Simulation summary

* SrSmCuS3 (Pnma): r2SCAN electron band mass 0.64 m0